First-principles data

crystal; symmetry; method; average band velocity magnitude at E_F [10⁵ m/s]
ZrMoN2; P-3m1; DFT-PBEsol; 3.472